compound & space group & system & theory & remark & result & expt. \\
\hline
titanium dioxide & #62 & (001) biaxial strain, ε$_∥$ = +3%, ε$_⊥$ = 0 & LDA & - & computed band gap 2.45 eV & unstrained TiO2 (anatase, I41/amd): band gap 3.25 eV \\
Hf$_2$ZrSiO$_8$ & #38 & - & LDA & doubtful: it includes the strain energy of another functional's geometry & formation energy from the elements -3.43 eV atom⁻¹ & - \\
Zn$_4$InScO$_7$ & #194 & +2% (0001) biaxial strain & r2SCAN & - & total energy per atom referenced to zero strain 8.717 meV atom⁻¹; mean in-plane stress σ$_∥$ (positive = tensile) 5.611 GPa & - \\
RbKAl$_2$H$_8$ & #65 & - & PBEsol & - & electron band mass 0.39 m_0 & - \\
Zn$_5$S$_2$Se$_2$Te & #160 & +0.8% (0001) biaxial strain & PET-OMat-S (machine-learned potential) & - & mean atomic volume 23.6 Å^3/atom & - \\
Mn2SeTe & P-6m2 & - & PBEsol & doubtful & formation energy from the elements -0.16 eV atom⁻¹ & - \\
InAlP$_2$ & #216 & - & MACE-MPA-0+D3(BJ) (machine-learned potential) & - & formation energy from the elements -0.35 eV atom⁻¹ & - \\
Y$_4$Ni$_9$Ge$_5$ & #166 & - & PBE & - & computed lowest unoccupied minus highest occupied band energy on the Brillouin-zone sampling grid (can exceed the band gap, 0 if smaller than 0.1 eV) 0.00 eV & - \\
Sr$_2$HfTiO$_6$ & #87 & - & PBE & - & density ρ 6.329 g/cc; average nearest-neighbor distance ⟨d$_{NN}$⟩ 2.123 Å; a-axis length 5.670 Å; c lattice constant 8.121 Å; average distance from the Ti site to its 6 nearest neighbors 1.982 Å & - \\
LaBaAlTiO6 & F-43m & - & PBE & doubtful & electron band mass 1.70 m_0 & - \\
Li4NbCu3O8 & C2/m & +4.5% biaxial strain in the (001) plane, other dimensions held & PBEsol & - & average nearest-neighbor distance ⟨d$_{NN}$⟩ 2.014 Å; minimum first-shell coordination distance d$_{min}$ of O 1.946 Å; maximum first-shell bond length around oxygen 2.278 Å & - \\
CdZrO$_2$Br$_2$ & #99 & at 2 gigapascals & PBE+D3(BJ) & doubtful & hole conductivity effective mass (directional harmonic mean) 1.544 m_0 & - \\